First-principles data

crystal, case, theory, remark, result
aqueous Zn-S scission with H3PO4 as the etching species (Zn(OH)(H2O)2-SH cluster for ZnS), "3 further explicit waters, etchant at 1 mol/L, a second alternative to the lowest path found, a path on which the metal first binds the new group", r2SCAN-D4/SMD//B3LYP-D4, "this method missed its lab check; the metal has fewer neighbors than in many solids, so may react far more easily than its film; the metal may hold too few waters; ωB97M-V's barriers on metals are below measured ones", Gibbs energy of activation at 25 °C taken as the largest increase from the reactants or any preceding minimum 55.6 kJ/mol
N_O point defect close to the interface of amorphous Al2O3 on amorphous InGa3Zn2O8, "z = 0.7 Å into a-Al2O3 (z = 0 at interface 1), bonding neighbors: 3 Al", hybrid DFT (HSE06), one site in one model, "spin-only total magnetic moment of the supercell, charge state +2 1 Bohr magnetons; d_min of the N atom (bond to O, q = +2) 1.374 angstrom; IAO charge of the N atom, charge state +2 -0.28 e; largest atomic Hirshfeld spin population, on N, charge state +2 0.62 Bohr magnetons"